Computed values

We ran RPBE on rescaled r2SCAN geometries on the bound S–vacancy pair, with the vacancy on the Ir site, in IrO$_2$ (iridium(IV) oxide) (P4$_2$/mnm) (S coordinated by 3 O, vacancy formation energy included, S referenced to S$_2$ gas and removed Ir to elemental Ir) (remark: not checked against measurements) and found that its E$_{sol}$ (no ZPE) is 2.09 eV and its zero-point-corrected dissolution energy (zero-point term from r²SCAN) is 2.15 eV. When silver incorporated on the aluminum sublattice (AgAl) in RhAl (rhodium aluminide) (Pm$\bar{3}$m) is calculated with RPBE on r2SCAN geometries (remark: not checked against measurements), the Ag impurity formation energy, referenced to bulk Ag and bulk Al is 2.22 eV. We ran RPBE on r2SCAN geometries on interstitial beryllium ($\mathrm{Be_{i}}$) in MoSi$_2$ (moly disilicide) (I4/mmm) (remark: not checked against measurements; may not be converged with the cell's size) and found that its heat of solution of Be from bulk beryllium is 1.95 eV. We ran PBEsol on r2SCAN geometries on interstitial Ru in RhSi (Pnma) (remark: not checked against measurements; it pushes an atom of Rh off its site) and found that its heat of solution of Ru from bulk ruthenium is 3.19 eV. When potassium incorporated on the molybdenum sublattice (KMo) in MoN (molybdenum mononitride) (Pnma) (element-rich limits at μ$_i$ = μ$_i$(pure element) or where a vacancy formation energy reaches zero, other compounds neglected) is calculated with PBEsol on r2SCAN geometries (remark: not checked against measurements; the perfect host can distort, which makes this less sure), the solution energy of K under Mo-rich conditions, relative to bulk K is 4.24 eV and the solution energy of K under N-rich conditions, relative to bulk K is 3.17 eV. When V on W's site in WC (P-6m2) is calculated with PBEsol on r2SCAN geometries (remark: not checked against measurements), the V impurity formation energy, referenced to bulk V and bulk W is 0.13 eV. We ran RPBE on r2SCAN geometries on indium incorporated on the tantalum sublattice (InTa) in Ta$_2$N (tantalum heminitride) (P$\bar{3}$1m) (element-rich limits at μ$_i$ = μ$_i$(pure element) or where a vacancy formation energy reaches zero, other compounds neglected) (remark: not checked against measurements) and found that its solution energy of In under Ta-rich conditions, relative to bulk In is 3.28 eV and its solution energy of In under N-rich conditions, relative to bulk In is 2.10 eV. We ran PBEsol on r2SCAN geometries on an interstitial Nb solute atom in hydrogenated amorphous silicon carbonitride SiCN:H (39% H) (q = 0, average of the lowest-energy sites of the cells) (remark: not checked against measurements; the glass is a bond-switching model) and found that its heat of solution relative to bulk Nb is 2.24 eV and its dissolution energy with respect to a free Nb atom is -5.46 eV. When interstitial rhenium ($\mathrm{Re_{i}}$) in TaN (tantalum(III) nitride) (P$\bar{6}$m2) is calculated with PBEsol on r2SCAN geometries (remark: not checked against measurements), the heat of solution of Re from bulk rhenium is 13.77 eV. We ran PBEsol on r2SCAN geometries on Bi on Ta's site in TiTaN2 (I41/amd) (an ordered alloy) (remark: not checked against measurements) and found that its Bi impurity formation energy, referenced to bulk Bi and bulk Ta is 7.34 eV. When germanium incorporated on the zirconium sublattice (GeZr) in ZrB$_2$ (zirconium boride) (P6/mmm) is calculated with r2SCAN (remark: not checked against measurements; may not be converged with the cell's size), the Ge impurity formation energy, referenced to bulk Ge and bulk Zr is 6.62 eV. When silver incorporated on the silicon sublattice (AgSi) in TiSi (titanium monosilicide) (Pnma) (element-rich limits at μ$_i$ = μ$_i$(pure element) or where a vacancy formation energy reaches zero, other compounds neglected) is calculated with RPBE on r2SCAN geometries (remark: not checked against measurements), the solution energy of Ag under Ti-rich conditions, relative to bulk Ag is 0.91 eV and the solution energy of Ag under Si-rich conditions, relative to bulk Ag is 2.39 eV.